Chevrel-phase Mo6S8Y, at the r2SCAN equilibrium geometry / r2SCAN + Boltzmann transport with a constant mean free path (remark: this method missed its lab check; so anisotropic that a polycrystal's value can lie far from the mean) / weak-field ordinary Hall coefficient at 295 K with the magnetic field along the a axis: 11.3 ×10⁻¹⁰ m³/C / low-field ordinary Hall coeff. (295 K, B ∥ c, n-type negative): 31.0 ×10⁻¹⁰ m³/C / directional mean of the ordinary Hall coefficient for ω_cτ ≪ 1 at 295 K (R_H < 0 for electrons): 17.9 ×10⁻¹⁰ m³/C
fluorite-type PtSn2 / PBEsol + Boltzmann transport with electron-phonon scattering (remark: the same calculation in r2SCAN missed its lab check on Hall coefficients for a constant mean free path) / low-field Hall coefficient R_0 at T = 295 K: 2.53 ×10⁻¹⁰ m³/C / μ_Hall (T = 295 K, e-ph scattering only): 22 cm²/(V s)
CsCl-type CdSr / RPBE + Boltzmann transport with electron-phonon scattering (remark: the same calculation in r2SCAN missed its lab check on Hall coefficients for a constant mean free path) / low-field Hall coefficient R_0 at T = 295 K: 1.21 ×10⁻¹⁰ m³/C / μ_Hall (T = 295 K, e-ph scattering only): 6.1 cm²/(V s)
hexagonal PRuZr, at the r2SCAN equilibrium geometry / r2SCAN + Boltzmann transport with a constant relaxation time (remark: this method missed its lab check on Hall coefficients for a constant mean free path; a component's sign depends on the scattering that is assumed; so anisotropic that a polycrystal's value can lie far from the mean) / weak-field ordinary Hall coefficient at 295 K with the magnetic field along the a axis: -0.156 ×10⁻¹⁰ m³/C / low-field ordinary Hall coeff. (295 K, B ∥ c, n-type negative): 18.2 ×10⁻¹⁰ m³/C / directional mean of the ordinary Hall coefficient for ω_cτ ≪ 1 at 295 K (R_H < 0 for electrons): 5.97 ×10⁻¹⁰ m³/C
Ag2MgZn (Fm-3m, No. 225), at the r2SCAN equilibrium geometry / HSE06 + Boltzmann transport with a constant relaxation time (remark: the same calculation in r2SCAN missed its lab check on Hall coefficients for a constant mean free path) / low-field Hall coefficient R_0 at T = 295 K: 0.162 ×10⁻¹⁰ m³/C
GeSb3Zr5 (P63/mcm, No. 193), at the r2SCAN equilibrium geometry / r2SCAN + Boltzmann transport with a constant mean free path (remark: this method missed its lab check) / weak-field ordinary Hall coefficient at 295 K with the magnetic field along the a axis: -17.4 ×10⁻¹⁰ m³/C / low-field ordinary Hall coeff. (295 K, B ∥ c, n-type negative): -0.900 ×10⁻¹⁰ m³/C / directional mean of the ordinary Hall coefficient for ω_cτ ≪ 1 at 295 K (R_H < 0 for electrons): -11.9 ×10⁻¹⁰ m³/C
B6La3Ru8 (Fmmm, No. 69), relaxed using the r2SCAN functional, a the shortest axis and c the longest / LAK + Boltzmann transport with a constant mean free path (remark: the same calculation in r2SCAN missed its lab check; a component's sign depends on the scattering that is assumed) / weak-field ordinary Hall coefficient at 295 K with the magnetic field along the a axis: -1.26 ×10⁻¹⁰ m³/C / ordinary Hall coefficient for B ∥ b and ω_cτ ≪ 1 at 295 K (R_H < 0 for electrons): 0.962 ×10⁻¹⁰ m³/C / low-field ordinary Hall coeff. (295 K, B ∥ c, n-type negative): -0.510 ×10⁻¹⁰ m³/C / directional mean of the ordinary Hall coefficient for ω_cτ ≪ 1 at 295 K (R_H < 0 for electrons): -0.271 ×10⁻¹⁰ m³/C
GeHfRu (P-62m, No. 189), at the r2SCAN equilibrium geometry / HSE06 + Boltzmann transport with a constant relaxation time (remark: the same calculation in r2SCAN missed its lab check on Hall coefficients for a constant mean free path; a component's sign depends on the scattering that is assumed; so anisotropic that a polycrystal's value can lie far from the mean) / weak-field ordinary Hall coefficient at 295 K with the magnetic field along the a axis: 0.069 ×10⁻¹⁰ m³/C / low-field ordinary Hall coeff. (295 K, B ∥ c, n-type negative): -12.4 ×10⁻¹⁰ m³/C / directional mean of the ordinary Hall coefficient for ω_cτ ≪ 1 at 295 K (R_H < 0 for electrons): -4.09 ×10⁻¹⁰ m³/C
PdSiZr (Pnma, No. 62), after r2SCAN structural relaxation, unit cell with b < a < c / HSE06 + Boltzmann transport with a constant mean free path (remark: the same calculation in r2SCAN missed its lab check; its Fermi surface is small, so slight doping could change this greatly) / weak-field ordinary Hall coefficient at 295 K with the magnetic field along the a axis: -147 ×10⁻¹⁰ m³/C / ordinary Hall coefficient for B ∥ b and ω_cτ ≪ 1 at 295 K (R_H < 0 for electrons): 91.1 ×10⁻¹⁰ m³/C / low-field ordinary Hall coeff. (295 K, B ∥ c, n-type negative): 66.4 ×10⁻¹⁰ m³/C / directional mean of the ordinary Hall coefficient for ω_cτ ≪ 1 at 295 K (R_H < 0 for electrons): 3.47 ×10⁻¹⁰ m³/C
1T-CoTe2, at the r2SCAN equilibrium geometry / PBEsol + Boltzmann transport with a constant mean free path (remark: the same calculation in r2SCAN missed its lab check; without dispersion, so weakly bound layers or chains may lie too far apart; so anisotropic that a polycrystal's value can lie far from the mean) / weak-field ordinary Hall coefficient at 295 K with the magnetic field along the a axis: 2.43 ×10⁻¹⁰ m³/C / low-field ordinary Hall coeff. (295 K, B ∥ c, n-type negative): 3.86 ×10⁻¹⁰ m³/C / directional mean of the ordinary Hall coefficient for ω_cτ ≪ 1 at 295 K (R_H < 0 for electrons): 2.91 ×10⁻¹⁰ m³/C
MoPt2 (Immm, No. 71), relaxed using the r2SCAN functional, a the shortest axis and c the longest / PBEsol + Boltzmann transport with a constant mean free path (remark: the same calculation in r2SCAN missed its lab check; the lattice has imaginary phonons at 295 K in one or more functionals; so anisotropic that a polycrystal's value can lie far from the mean) / weak-field ordinary Hall coefficient at 295 K with the magnetic field along the a axis: 1.75 ×10⁻¹⁰ m³/C / ordinary Hall coefficient for B ∥ b and ω_cτ ≪ 1 at 295 K (R_H < 0 for electrons): 0.326 ×10⁻¹⁰ m³/C / low-field ordinary Hall coeff. (295 K, B ∥ c, n-type negative): 1.38 ×10⁻¹⁰ m³/C / directional mean of the ordinary Hall coefficient for ω_cτ ≪ 1 at 295 K (R_H < 0 for electrons): 1.15 ×10⁻¹⁰ m³/C
HfNi2Sb (P63/mmc, No. 194), at the r2SCAN equilibrium geometry / r2SCAN + Boltzmann transport with a constant relaxation time (remark: this method missed its lab check on Hall coefficients for a constant mean free path; so anisotropic that a polycrystal's value can lie far from the mean) / weak-field ordinary Hall coefficient at 295 K with the magnetic field along the a axis: 3.93 ×10⁻¹⁰ m³/C / low-field ordinary Hall coeff. (295 K, B ∥ c, n-type negative): 8.42 ×10⁻¹⁰ m³/C / directional mean of the ordinary Hall coefficient for ω_cτ ≪ 1 at 295 K (R_H < 0 for electrons): 5.43 ×10⁻¹⁰ m³/C
BaLi2Si (Pmmn, No. 59), r2SCAN cell and atomic positions, with b > c > a / r2SCAN+SOC + Boltzmann transport with a constant relaxation time (remark: the same calculation in r2SCAN missed its lab check on Hall coefficients for a constant mean free path; its Fermi surface is small, so slight doping could change this greatly; the mean Hall coefficient's sign depends on the scattering that is assumed; so anisotropic that a polycrystal's value can lie far from the mean) / weak-field ordinary Hall coefficient at 295 K with the magnetic field along the a axis: -116 ×10⁻¹⁰ m³/C / ordinary Hall coefficient for B ∥ b and ω_cτ ≪ 1 at 295 K (R_H < 0 for electrons): -127 ×10⁻¹⁰ m³/C / low-field ordinary Hall coeff. (295 K, B ∥ c, n-type negative): 246 ×10⁻¹⁰ m³/C / directional mean of the ordinary Hall coefficient for ω_cτ ≪ 1 at 295 K (R_H < 0 for electrons): 1.30 ×10⁻¹⁰ m³/C